We ran HSE06 ΔSCF on r2SCAN+rVV10 geometries on a surface Hf atom (bonded to 6 O, and to As of the adsorbate; 1.1 Å below the adsorbate-free surface's top heavy atom) beside intact adsorbed AsH3 on (001)-oriented monoclinic HfO2 after surface hydroxylation (7.6 × 10¹⁴ OH/cm² in bridging sites) (coverage 0.95 per nm²) (remark: its lab check passed, but had no case like this; less sure for a transition metal in a compound) and found that its ΔBE(Hf 4f7/2) vs. the substrate peak is -0.05 eV.